Computed values

Calculations on a C atom (bonded to 3 H and C; one of 2 alike) of intact adsorbed AlMe2(OiPr) on α-quartz SiO2(0001) with 9.7 geminal silanols per nm² (coverage 0.70 per nm²) with r2SCAN ΔSCF on r2SCAN+rVV10 geometries (remark: its lab check passed, but had no case like this) yield a C 1s BE (vs. E_vac of the adsorbate-free surface, one-point calibration to experiment) of 289.83 eV.